Computed values

HSE06 run on 4H-silicon carbide, O-Al pair (O_i–Al_Si), energetically preferred configuration in each charge state (remark: not checked against measurements) finished: P_min (q = +1, EF at VBM), lowest principal value of the elastic dipole tensor Pij (P > 0 for expansion) = 10.8 eV, second-largest principal value of the elastic dipole tensor Pij at q = +1 with the Fermi level at the valence band edge (positive sign for expansion) = 15.0 eV, highest principal component of the elastic dipole tensor, P_max (charge state +1, Fermi level at the valence band maximum, positive for expansion of the host) = 28.9 eV
HSE06 run on α-aluminum oxide, H-C pair (H_i–C_Al), energetically preferred configuration in each charge state (remark: not checked against measurements) finished: minimum principal component of the elastic dipole tensor for q = 0 (positive = expansive) = -3.8 eV, median of the three elastic dipole tensor eigenvalues for the defect with charge 0 (positive when the crystal tends to expand) = -3.8 eV, P1 in the 0 charge state (elastic dipole principal values ordered P1 ≥ P2 ≥ P3, positive for dilatation of the crystal) = 15.0 eV
r2SCAN run on monoclinic hafnia, W-Al pair (W_Hf–Al_Hf), energetically preferred configuration in each charge state (remark: the supercell may bias an open shell's anisotropy; not checked against measurements) finished: minimum principal component of the elastic dipole tensor for q = 0 (positive = expansive) = -24.4 eV, median of the three elastic dipole tensor eigenvalues for the defect with charge 0 (positive when the crystal tends to expand) = -10.6 eV, P1 in the 0 charge state (elastic dipole principal values ordered P1 ≥ P2 ≥ P3, positive for dilatation of the crystal) = -5.7 eV
r2SCAN run on α-quartz silica, Zr-Zr pair (Zr_Si–Zr_Si), energetically preferred configuration in each charge state (remark: the supercell may bias an open shell's anisotropy; depends on the cell's size; not checked against measurements) finished: P_min (q = +1, EF at VBM), lowest principal value of the elastic dipole tensor Pij (P > 0 for expansion) = -3.7 eV, second-largest principal value of the elastic dipole tensor Pij at q = +1 with the Fermi level at the valence band edge (positive sign for expansion) = 2.9 eV, highest principal component of the elastic dipole tensor, P_max (charge state +1, Fermi level at the valence band maximum, positive for expansion of the host) = 14.0 eV
r2SCAN run on silicon-I, Se-Au pair (Se_Si–Au_Si), energetically preferred configuration in each charge state finished: minimum principal component of the elastic dipole tensor for q = 0 (positive = expansive) = -0.3 eV, median of the three elastic dipole tensor eigenvalues for the defect with charge 0 (positive when the crystal tends to expand) = 7.2 eV, P1 in the 0 charge state (elastic dipole principal values ordered P1 ≥ P2 ≥ P3, positive for dilatation of the crystal) = 8.5 eV